At the optB88-vdW//rev-vdW-DF2 level, c-[C(C)CCHCHCHCH]* + O* → c-[C(C)CCCHCHCH]* + OH* on Ru(10-15) (remark: not checked against measurements) shows a reaction energy (each species adsorbed separately) of 0.77 eV.

According to RPBE//r²SCAN+rVV10, the reaction MoCl5 → MoCl4* + Cl* on pristine Mo(110) (1.12 nm² cell) (remark: not checked against measurements) has a reaction energy (from the separated reactants to the adsorbed products) of -4.75 eV.